Calculated properties

According to DFT-r2SCAN, V4SnC2As (P-6m2) has a per-atom electron population of the occupied V(3d) states of 3.9, an occupied V 3d band centre relative to EF of -2.72 eV, a per-atom electron population of the occupied Sn(5s) states of 1.4, an occupied Sn 5s band centre relative to EF of -7.92 eV, a per-atom electron population of the occupied Sn(5p) states of 2.8 and an occupied Sn 5p band centre relative to EF of -3.99 eV.